Calculated properties

the cubic Ga4Mn (321) surface [Im-3m] was studied in r2SCAN meta-GGA, where its work function Φ equals 4.31 eV.

the orthorhombic B3ScW (170) surface [Cmcm] was studied in r2SCAN meta-GGA, where its work function Φ equals 4.27 eV.

Within r2SCAN+rVV10, the (010) surface of BiIn2Te3 [Immm] is found to have a work function Φ of 4.31 eV.

Within r2SCAN meta-GGA, the (131) surface of Mn2CoAl2B2 [Cmmm] is found to have a work function Φ of 4.54 eV.